| formula | case | functional | remark | initial-state oxygen 1s core-electron binding energy minus its mean value in the film without defects [eV] | initial-state O 1s core-level shift (CLS) from the same atom's binding energy in the pristine structure [eV] |
|---|---|---|---|---|---|
| amorphous In-Ga-Zn oxide (In:Ga:Zn = 2:3:1) | O atom (bonded to 2 Ga and 1 Zn; 3.76 Å from the defect) at interstitial H (charge -1; as a hydroxyl; nearest metals Zn at 2.3 Å, Zn at 2.4 Å, In at 2.6 Å, Ga at 2.6 Å and Ga at 2.7 Å) | r²SCAN | not checked against measurements; a learned potential made the glass; metals trap two of the electrons, and in HSE06 such forms are almost never as stable as charge +1; includes a lasting rearrangement of the glass; without the cell's charged background, about 0.2 eV higher per unit of positive charge; with the core hole its sign may differ | 0.18 | 0.09 |
| amorphous mixed oxide of indium, gallium and zinc in the atomic proportions 3:2:1 | O atom (bonded to 2 In and 1 Zn; to 2 In and 2 Zn without the defect; 1.73 Å from the defect) at interstitial H (charge -1; as a hydroxyl; nearest metals Zn at 2.2 Å, Zn at 2.4 Å, Zn at 2.5 Å, In at 3.0 Å and In at 3.1 Å) | r²SCAN | not checked against measurements; a learned potential made the glass; the structure isn't a minimum in HSE06; it may ionize in a larger cell; metals trap two of the electrons, and in HSE06 such forms are almost never as stable as charge +1; without the cell's charged background, about 0.2 eV higher per unit of positive charge; with the core hole its sign may differ | -0.46 | -0.15 |
| amorphous Ga-Zn oxide (Ga:Zn = 5:1) | O atom (bonded to 3 Ga and 1 Zn; 3.89 Å from the defect) at interstitial H (charge -1; as H on metal; nearest metals Ga at 1.5 Å, Ga at 2.7 Å, Ga at 2.8 Å, Ga at 3.2 Å and Zn at 3.4 Å) | r²SCAN | not checked against measurements; a learned potential made the glass; usually not the lowest form at this charge; without the cell's charged background, about 0.2 eV higher per unit of positive charge; with the core hole its sign may differ | -0.10 | 0.07 |